Relaxed structures from a DFT study of SiH3 adsorbed on Si-terminated NbSi2(10-12) precovered with 16.3 F per nm²

They can include metastable forms and reference structures, such as a clean host or a free molecule. Learned potentials proposed many of the starting structures, and made any amorphous part.

A slab (F25H3Nb27Si61), relaxed in rev-vdW-DF2 with the first 45 atoms held:
116
Lattice="14.3393 0 0 -4.658 10.7008 0 0 0 25" pbc="T T F"
Si 10.837 1.617 6
Si 6.56 2.243 6.037
Si -0.275 5.184 6
Si 9.787 5.81 6.037
Si 2.952 8.751 6
Si -1.325 9.377 6.037
Si 13.782 0.504 6.487
Si 2.67 4.071 6.487
Si 5.897 7.638 6.487
Nb 8.364 0.541 6.881
Si 4.105 1.081 6.863
Nb 11.592 4.108 6.881
Si 7.332 4.648 6.863
Nb 0.479 7.674 6.881
Si 10.559 8.215 6.863
Nb 0.284 2.986 7.313
Nb 3.511 6.553 7.313
Nb 6.738 10.12 7.313
Nb 1.702 0.082 7.744
Nb 4.929 3.648 7.744
Nb 8.156 7.215 7.744
Si 9.119 3.031 7.763
Si -1.993 6.598 7.763
Si 1.234 10.165 7.763
Si 12.238 1.901 8.138
Si 1.126 5.468 8.138
Si 4.353 9.035 8.138
Si 6.803 2.023 8.588
Si 2.526 2.649 8.626
Si 10.03 5.59 8.588
Si 5.753 6.216 8.626
Si -1.082 9.157 8.588
Si 8.981 9.783 8.626
Si 9.748 0.911 9.076
Si -1.364 4.478 9.076
Si 1.863 8.045 9.076
Nb 4.331 0.947 9.47
Si 0.071 1.487 9.451
Nb 7.558 4.514 9.47
Si 3.298 5.054 9.451
Nb 10.785 8.081 9.47
Si 6.525 8.621 9.451
Nb 10.589 3.393 9.901
Nb -0.523 6.96 9.901
Nb 2.704 10.526 9.901
Nb 11.979 0.487 10.254
Nb 0.878 4.069 10.331
Si 8.317 6.988 10.346
Si 5.106 3.398 10.352
Nb 4.092 7.618 10.395
Si -2.767 10.564 10.405
Si 11.421 5.879 10.705
Si 8.19 2.308 10.779
Si 0.33 9.427 10.82
Si 1.66 6.543 11.088
Si 9.243 9.601 11.128
Si 2.78 2.399 11.245
Si 12.842 3.09 11.227
Si 5.997 6.031 11.204
Si 4.939 10.168 11.233
Si 8.95 4.929 11.642
Si 5.761 1.333 11.692
Si -2.105 8.467 11.668
Nb 3.559 4.938 11.946
Nb 0.281 1.339 12.021
Nb 6.822 8.556 11.987
Si 10.372 1.84 12.091
Si -0.842 5.502 12.102
Si 2.454 9.217 12.09
Nb 6.686 3.828 12.442
Nb 9.874 7.406 12.382
Nb 3.511 0.23 12.552
Si 12.447 0.06 12.809
Nb 11.139 4.458 12.836
Si 1.185 4.306 12.941
Nb 0.169 7.864 12.95
Nb 8.009 0.816 12.951
Si 2.878 7.15 13.128
F 7.799 7.296 13.541
Si 12.304 2.241 13.617
F 4.556 3.831 13.604
F 0.701 2.819 13.665
F 5.667 8.619 13.904
F 9.835 8.935 14.126
Si -3.915 10.524 14.059
Si 3.986 2.239 14.227
Si 7.1 5.771 14.173
Si 11.39 6.759 14.523
F 3.444 7.729 14.544
Si 4.817 9.944 14.538
F -2.354 10.083 14.454
Si 8.1 3.246 14.601
F 9.652 3.9 14.565
F -1.466 7.527 14.577
F 6.599 0.232 14.715
Si 1.164 5.846 14.682
Si 0.378 10.357 14.652
F 8.687 1.707 14.929
F 11.876 5.205 14.896
F 5.745 6.235 14.876
F 0.787 8.759 14.952
F 10.801 0.043 15.058
F 2.79 2.771 15.151
F 5.235 2.309 15.26
F 8.181 5.893 15.367
F 0.288 0.349 15.503
F 2.44 5.611 15.635
F -0.012 5.681 15.775
F 10.801 7.218 15.93
Si 12.486 2.394 16.024
F 4.239 9.548 15.974
F 7.58 3.507 16.089
F -0.206 10.647 16.114
H -0.611 3.173 16.268
H 11.278 3.142 16.461
H 12.528 1.048 16.636

A slab (F25H3Nb27Si61), relaxed in rev-vdW-DF2 with the first 45 atoms held:
116
Lattice="14.3393 0 0 -4.658 10.7008 0 0 0 25" pbc="T T F"
Si 10.837 1.617 6
Si 6.56 2.243 6.037
Si -0.275 5.184 6
Si 9.787 5.81 6.037
Si 2.952 8.751 6
Si -1.325 9.377 6.037
Si 13.782 0.504 6.487
Si 2.67 4.071 6.487
Si 5.897 7.638 6.487
Nb 8.364 0.541 6.881
Si 4.105 1.081 6.863
Nb 11.592 4.108 6.881
Si 7.332 4.648 6.863
Nb 0.479 7.674 6.881
Si 10.559 8.215 6.863
Nb 0.284 2.986 7.313
Nb 3.511 6.553 7.313
Nb 6.738 10.12 7.313
Nb 1.702 0.082 7.744
Nb 4.929 3.648 7.744
Nb 8.156 7.215 7.744
Si 9.119 3.031 7.763
Si -1.993 6.598 7.763
Si 1.234 10.165 7.763
Si 12.238 1.901 8.138
Si 1.126 5.468 8.138
Si 4.353 9.035 8.138
Si 6.803 2.023 8.588
Si 2.526 2.649 8.626
Si 10.03 5.59 8.588
Si 5.753 6.216 8.626
Si -1.082 9.157 8.588
Si 8.981 9.783 8.626
Si 9.748 0.911 9.076
Si -1.364 4.478 9.076
Si 1.863 8.045 9.076
Nb 4.331 0.947 9.47
Si 0.071 1.487 9.451
Nb 7.558 4.514 9.47
Si 3.298 5.054 9.451
Nb 10.785 8.081 9.47
Si 6.525 8.621 9.451
Nb 10.589 3.393 9.901
Nb -0.523 6.96 9.901
Nb 2.704 10.526 9.901
Nb 11.976 0.471 10.28
Nb 4.096 7.637 10.264
Si 5.087 3.409 10.352
Nb 0.881 4.068 10.402
Si 8.336 6.986 10.372
Si -2.78 10.574 10.418
Si 8.205 2.309 10.704
Si 11.457 5.865 10.703
Si 0.283 9.464 10.801
Si 12.802 3.012 11.065
Si 6.006 6.018 11.126
Si 1.705 6.611 11.246
Si 4.985 10.203 11.161
Si 2.755 2.423 11.258
Si 9.24 9.524 11.279
Si 8.978 4.894 11.641
Si 5.729 1.349 11.662
Si -2.11 8.474 11.659
Nb 0.247 1.365 12.049
Nb 3.585 4.978 11.983
Nb 6.738 8.436 12.034
Si 10.345 1.904 12.12
Si -0.803 5.69 12.122
Si 2.454 8.97 12.096
Nb 6.67 3.832 12.383
Nb 9.94 7.252 12.426
Nb 3.471 0.272 12.583
Si 12.374 0.388 12.734
Nb 7.951 0.89 12.84
Si 4.538 7.169 12.79
Nb 11.27 4.509 12.89
Nb 0.122 7.969 12.965
Si -0.037 3.699 13.099
F 4.639 3.786 13.522
Si 4.512 9.382 13.51
F 7.221 9.89 13.793
Si 12.415 2.37 13.904
F 2.488 5.123 13.944
F 6.589 5.327 14.133
Si 7.155 6.92 14.103
Si 4.068 2.254 14.226
F 10.64 8.156 14.267
F 8.727 6.493 14.42
Si 0.779 0.458 14.466
Si 8.259 3.177 14.505
F 6.638 0.18 14.617
F 9.752 3.941 14.564
F 0.375 4.073 14.621
Si 1.677 6.488 14.557
F -2.413 10.356 14.574
Si -2.861 6.673 14.674
F -1.39 7.439 14.714
Si 0.367 10.411 14.656
F 8.786 1.631 14.895
F -2.216 5.091 14.93
F 0.714 8.818 15.021
F 2.996 7.287 15.082
F 4.798 9.528 15.09
F 9.436 10.104 15.122
F 5.386 2.315 15.179
F 2.96 2.881 15.178
F 6.682 7.415 15.543
F 0.877 1.489 15.693
F 7.703 3.66 15.918
F 1.061 6.063 15.968
F 4.528 0.077 16.135
F 10.908 6.727 16.164
Si 12.209 2.134 16.284
H 12.369 0.698 16.624
H 10.83 2.603 16.582
H -1.105 3.01 16.9

A slab (F25Nb27Si60), relaxed in rev-vdW-DF2 with the first 45 atoms held:
112
Lattice="14.3393 0 0 -4.658 10.7008 0 0 0 25" pbc="T T F"
Si 10.837 1.617 6
Si 6.56 2.243 6.037
Si -0.275 5.184 6
Si 9.787 5.81 6.037
Si 2.952 8.751 6
Si -1.325 9.377 6.037
Si 13.782 0.504 6.487
Si 2.67 4.071 6.487
Si 5.897 7.638 6.487
Nb 8.364 0.541 6.881
Si 4.105 1.081 6.863
Nb 11.592 4.108 6.881
Si 7.332 4.648 6.863
Nb 0.479 7.674 6.881
Si 10.559 8.215 6.863
Nb 0.284 2.986 7.313
Nb 3.511 6.553 7.313
Nb 6.738 10.12 7.313
Nb 1.702 0.082 7.744
Nb 4.929 3.648 7.744
Nb 8.156 7.215 7.744
Si 9.119 3.031 7.763
Si -1.993 6.598 7.763
Si 1.234 10.165 7.763
Si 12.238 1.901 8.138
Si 1.126 5.468 8.138
Si 4.353 9.035 8.138
Si 6.803 2.023 8.588
Si 2.526 2.649 8.626
Si 10.03 5.59 8.588
Si 5.753 6.216 8.626
Si -1.082 9.157 8.588
Si 8.981 9.783 8.626
Si 9.748 0.911 9.076
Si -1.364 4.478 9.076
Si 1.863 8.045 9.076
Nb 4.331 0.947 9.47
Si 0.071 1.487 9.451
Nb 7.558 4.514 9.47
Si 3.298 5.054 9.451
Nb 10.785 8.081 9.47
Si 6.525 8.621 9.451
Nb 10.589 3.393 9.901
Nb -0.523 6.96 9.901
Nb 2.704 10.526 9.901
Nb 11.982 0.498 10.282
Nb 0.877 4.064 10.327
Si 5.107 3.399 10.354
Si 8.323 6.984 10.35
Nb 4.092 7.618 10.395
Si -2.759 10.561 10.407
Si 11.423 5.861 10.727
Si 8.19 2.306 10.771
Si 0.328 9.424 10.826
Si 1.66 6.541 11.099
Si 9.251 9.594 11.119
Si 12.834 3.065 11.191
Si 6.006 6.037 11.202
Si 4.941 10.173 11.241
Si 2.788 2.408 11.256
Si 5.759 1.334 11.694
Si 8.975 4.917 11.654
Si -2.103 8.459 11.68
Nb 3.569 4.949 11.95
Nb 0.309 1.333 12.009
Nb 6.835 8.561 11.993
Si 10.328 1.886 12.061
Si -0.836 5.491 12.116
Si 2.457 9.219 12.091
Nb 6.698 3.829 12.441
Nb 9.886 7.393 12.4
Nb 3.509 0.232 12.56
Si 12.512 0.025 12.855
Si 1.196 4.266 12.913
Nb 11.16 4.413 12.893
Nb 8.01 0.823 12.954
Nb 0.168 7.856 12.963
Si 2.901 7.163 13.138
Si 12.347 2.246 13.492
F 7.809 7.299 13.543
F 4.577 3.834 13.6
F 0.688 2.81 13.68
F 5.706 8.664 13.924
F 9.854 8.943 14.131
Si -3.923 10.545 14.087
Si 3.998 2.243 14.223
Si 7.114 5.775 14.175
F 3.456 7.76 14.547
Si 4.882 10.011 14.547
F -2.369 10.13 14.52
Si 8.1 3.248 14.619
F 9.662 3.87 14.611
Si 11.368 6.789 14.572
F -1.463 7.517 14.598
F 6.601 0.21 14.708
Si 1.146 5.821 14.652
Si 0.377 10.346 14.662
F 11.806 5.228 14.942
F 5.758 6.247 14.87
F 10.862 0.127 15.048
F 8.643 1.699 14.956
F 0.785 8.747 14.96
F 2.805 2.79 15.141
F 5.248 2.302 15.254
F 8.201 5.897 15.363
F 0.189 0.389 15.489
F 2.418 5.643 15.62
F -0.038 5.53 15.705
F 10.81 7.285 15.979
F 4.308 9.594 15.975
F 7.552 3.529 16.092
F -0.192 10.646 16.127
